Computed values

formula  symmetry  method  calculated band gap [eV]
NiTi4O10  I4_1/a  DFT-HSE06  2.36